compound	case	theory	remark	result
reaction Mo(CH2CHCH2)Cp(CO)2* + O* → MoCp(CO)2* + CH2CH(CH2)O* on Mo(321) precovered with 10.8 O per nm²	slab area 1.67 × 10⁻¹⁴ cm² per cell	harmonic transition-state theory on RPBE//rev-vdW-DF2	an adsorbed state may be short-lived; it may split as it lands; the barrier may be far too high, as the path may not begin at the reactant's lowest pose; the surface itself rearranges; the program warned about an electronic state; the layer rearranges into a higher form than its reference, and a lower one may exist; the path's real top is probably higher; only an estimate, as no saddle converged; may be too fast, as any rise to the separated fragments isn't counted; further bonds break past the saddle	log10 of the forward rate constant in s⁻¹ at 200 °C, per site at unit coverages -44.0; log10 of the forward rate constant in s⁻¹ at 300 °C, per site at unit coverages -34.3; log10 of the forward rate constant in s⁻¹ at 400 °C, per site at unit coverages -27.4
reaction Ir(cyclo[CH₂CH₂CHCHCH₂CHCHCH])(MeCp)* → Ir(MeCp)* + cyclo[CH₂CH₂CHCHCH₂CHCHCH]* on Ir(100)	-	harmonic transition-state theory on RPBE//rev-vdW-DF2	an adsorbate's ring lies on the surface, and has nearly left its metal; close to its periodic image, so may depend on the cell's size; DFT didn't follow the whole path	log10 k_fwd (s⁻¹) at 200 °C 0.8; log10 k_fwd (s⁻¹) at 300 °C 2.9; log10 k_fwd (s⁻¹) at 400 °C 4.4